Compound, Case, Functional, Zn-As distance at the transition state (a bond that the reaction forms) [Å], C-Ga distance at the transition state (a bond that the reaction forms) [Å], Zn-C distance at the transition state (a bond that the reaction breaks) [Å], Lower bound on the transition state's imaginary frequency [cm-1]
bare GaAs(110), "reaction Zn(CH3)2(g) → ZnCH3* + CH3* (dissociative adsorption; ZnCH3 goes to the As atom and CH3 to the Ga atom) at two bonded surface atoms (bare Ga and bare As), surface cell area 1.35 nm²", r2SCAN+rVV10, 2.76, 2.19, 2.15, 42